{"compound": "complex of TaHBr4 with GeH3Br formed when TaBr5 and GeH4 exchange ligands in the gas phase", "system": "singlet", "method": "ωB97X-D3(BJ)", "Ge-Br distance (bond that the reaction forms) [Å]": 2.34, "Ge-Br Mayer bond order (bond that the reaction forms)": 0.87}